{"formula": "wurtzite ZnO with Mg on 50% of the cation sites", "case": "(0001) film at +2% biaxial strain, one quasi-random Zn24Mg24O48 cell", "xc": "PBEsol", "remark": "not checked against measurements", "√(C33^D/ρ) [km s⁻¹]": 6.36}
{"formula": "wurtzite AlN with Zn on 8.33% of the cation sites and O on 8.33% of the anion sites", "case": "stress-free, one quasi-random Al44Zn4N44O4 cell", "xc": "r2SCAN", "√(C33^D/ρ) [km s⁻¹]": 10.60}
{"formula": "wurtzite-type GaN with calcium substituted on 16.7% and zirconium on 16.7% of the cation sites", "case": "stress-free, one quasi-random Ga32Ca8Zr8N48 cell", "xc": "r2SCAN+rVV10", "remark": "not checked against measurements", "√(C33^D/ρ) [km s⁻¹]": 6.63}
{"formula": "wurtzite AlN with Lu on 8.33% of the cation sites", "case": "(0001) film at +2% biaxial strain, one quasi-random Al44Lu4N48 cell", "xc": "r2SCAN", "remark": "not checked against measurements", "√(C33^D/ρ) [km s⁻¹]": 9.08}